Simulation summary

Nb2CrMg2O8 (C2/c) | r2SCAN+U | mean Mg Bader volume 4.7 Å3 | mean Cr Bader volume 9.5 Å3 | mean Nb Bader volume 9.3 Å3 | mean O Bader volume 13.5 Å3
C15H12BrN3O (P21) | r2SCAN+rVV10 | mean C Bader volume 10.2 Å3 | mean H Bader volume 6.1 Å3 | mean O Bader volume 18.1 Å3 | mean N Bader volume 14.7 Å3 | mean Br Bader volume 34.5 Å3